| Compound | Symmetry | Method | Result | measured |
|---|---|---|---|---|
| K2SnO3 | Pnma | r2SCAN+rVV10 | crystallographic density D$_x$ 3.96 g/cm^3; ΔE vs. competing phases 14 meV atom⁻¹; cohesive energy (E$_{coh}$) 4.14 eV/atom | density = 3.83 g/cm³ (X-ray density, X-ray diffraction) |
| Ba$_2$K$_2$Te$_3$ | P2$_1$3 | r2SCAN+rVV10 | crystallographic density D$_x$ 4.46 g/cm^3; ΔE vs. competing phases 15 meV atom⁻¹; cohesive energy (E$_{coh}$) 3.68 eV/atom | - |
| AgHf4C2S4 | P2/m | DFT (r2SCAN) | crystallographic density D$_x$ 8.39 g/cm^3; cohesive energy (E$_{coh}$) 6.34 eV/atom; density of states at the Fermi level 0.153 per eV per atom | - |
| delafossite AlAuO$_2$ | R$\bar{3}$m | DFT (r2SCAN) | crystallographic density D$_x$ 9.56 g/cm^3; cohesive energy (E$_{coh}$) 5.24 eV/atom | - |